Task: estimate the HSE06 on r2SCAN geometries result for an O atom (bonded to 1 In and 3 Zn at 1.96 to 2.11 Å) (the higher in coupling of 2 such) in a-InGaZnO (In:Ga:Zn = 1:1:4) (quenched structure 4, no defects) (remark: such values missed their lab check; a learned potential made the glass).
Answer: quadrupole coupling C_Q of ¹⁷O 2.10 MHz

Task: estimate the ωB97M-V//ωB97X-D3(BJ) result for gaseous W(PF3)2 (name: bis(trifluorophosphine)tungsten) (remark: the singlet is spin-contaminated, so the true gap may differ much).
Answer: electronic energy of the singlet relative to the triplet 0.22 eV

Q: What does ωB97X-D3(BJ) give for gaseous SnH3(OMe) (name: trihydrido(methoxo)tin)?
A: The largest H-Sn-O angle is 107 degrees.

Q: What does r2SCAN give for fluorine replacing nitrogen (F_N) in GaN (net magnetization 1 μB (q = +1), 0 μB (q = 0)) (remark: one charge is never the lowest (negative U); such values missed their lab check)?
A: The relaxation energy (charge +1, from the geometry of charge 0) is 1.18 eV, the Huang Rhys factor (charge +1, from the geometry of charge 0) is 62, the effective phonon energy (charge +1, along the +1/0 configuration coordinate) is 17 meV, the relaxation energy (charge 0, from the geometry of charge +1) is 0.82 eV, the Huang Rhys factor (charge 0, from the geometry of charge +1) is 31 and the effective phonon energy (charge 0, along the +1/0 configuration coordinate) is 23 meV.

Q: What does HSE06 give for a pair made of titanium replacing hafnium and a missing oxygen atom (Ti_Hf–v_O) in monoclinic HfO2 (charge -2, spin 1, on the O site with 4 Hf at a mean 2.20 Å, about C1 symmetry, nucleus: Hf with 7 O at 2.07 to 2.26 Å, 3.39 Å from the atom with the most spin) (remark: hardly checked against measurements for such a metal; the isotropic part lacks core polarization)?
A: The principal ¹⁷⁷Hf hyperfine value (smallest in size) is 3.36 MHz, the principal ¹⁷⁷Hf hyperfine value (middle in size) is 3.60 MHz and the principal ¹⁷⁷Hf hyperfine value (largest in size) is 3.83 MHz.

Q: What does HSE06 give for interstitial O next to interstitial O in 4H-SiC (P63mc) (in its lowest form at each charge) (remark: not checked against measurements)?
A: The transition level above the valence band top at a hydrostatic volume change of -1.5% (0/-2) is 2.393 eV, the transition level above the valence band top at a hydrostatic volume change of +1.5% (0/-2) is 2.369 eV, the transition level above the valence band top at -2% biaxial strain in the (001) plane (0/-2) is 2.474 eV, the transition level above the valence band top at +2% biaxial strain in the (001) plane (0/-2) is 2.110 eV, the transition level above the valence band top at -1% strain under uniaxial stress along [100] in the most favourable orientation (0/-2) is 2.311 eV and the transition level above the valence band top at +1% strain under uniaxial stress along [100] in the most favourable orientation (0/-2) is 2.292 eV.

Q: What does r2SCAN+rVV10 give for the reaction C3H9Si* + H2 → C3H10Si + H* at a full inhibitor layer of (dimethylamino)trimethylsilane (bound by SiMe3(NMe2) + H* → SiC3H9* + C2H7N; 2.7 per nm²) on OH-terminated a-WO3 (4.1 OH/nm²) as a model for tungsten native oxide (1.46 nm² periodic slab model) (remark: one patch of a glass that a learned potential made)?
A: The length of the new H-O bond in the product is 0.97 Å.

Task: estimate the r2SCAN-D4/SMD//B3LYP-D4 result for the Si–O bond-breaking reaction of Si(OH)3-OAl(OH)2(H2O) (a molecular model of aluminum silicate) with HF and H3O⁺ acting together in water (3 extra explicit H2O, [preassociated etchant] = 1 M, associative mechanism) (remark: this method missed its lab check; the change with temperature is unreliable; the metal has fewer neighbors than in many solids, so may react far more easily than its film; the metal may hold too few waters; forms with a further bridge, which can be much lower, were left out).
Answer: log10 of the Eyring rate per bond in s⁻¹ (80 °C, 1 mol/L of preassociated etchant) 4.8

Q: What does B2GP-PLYP-D3(BJ)//ωB97X-D3(BJ) give for the gas-phase dissociative ionization e⁻ + SiMe(OH) → Si(OH) + CH3⁺ + 2 e⁻ (remark: not checked against measurements)?
A: The thermochemical threshold energy at 0 K is 12.85 eV.

Task: estimate the r2SCAN+rVV10 result for aluminum at an interstitial site (Al_i) in alpha-As2Se3.
Answer: distance from the Al atom to its nearest neighbour, Se (charge +3) 2.52 Å and distance from the Al atom to its nearest neighbour, Se (charge +1) 2.35 Å

Task: estimate the transition-state theory with Eckart tunneling on PBE0-D3(BJ)//ωB97X-D3(BJ) result for the gas-phase oxidative addition of H2O to IrH(CO)3 to form IrH2(OH)(CO)3 (remark: the same calculation in ωB97M-V missed its lab check on rates; may be far slower at low pressure).
Answer: log10 of the rate constant in cm³ molecule⁻¹ s⁻¹ (100 °C, high-pressure limit) -32.1, log10 of the rate constant in cm³ molecule⁻¹ s⁻¹ (200 °C, high-pressure limit) -28.3, log10 of the rate constant in cm³ molecule⁻¹ s⁻¹ (300 °C, high-pressure limit) -25.7 and log10 of the rate constant in cm³ molecule⁻¹ s⁻¹ (400 °C, high-pressure limit) -23.8

Task: estimate the HSE06 on r2SCAN+rVV10 geometries result for wurtzite-structure AlN with 25% of its cation sites occupied by Sc (biaxially strained (+1%) (0001) film, single Al36Sc12N48 SQS, coherent polarization reversal through the layered hexagonal phase) (remark: not checked against measurements).
Answer: switching barrier 214.1 meV per formula unit